First-principles data

[RS-DDH] Ba₂LaTaO₆ (R-3, #148) (remark: doubtful: the cells may differ in a second way, such as a distortion that only some of them made, so their differences needn't come from the stated change): calculated VBM–CBM gap = 5.60 eV
[HSE06] WMo2TaO8 (P2/m), +3.38% shear strain between [100] and [001]: calculated VBM–CBM gap = 0.00 eV
[PBE0] Pb₃SnSe₄ (C2/m, #12): calculated VBM–CBM gap = 0.95 eV
[HSE06] BaScO₆I (P312, #149): calculated VBM–CBM gap = 4.18 eV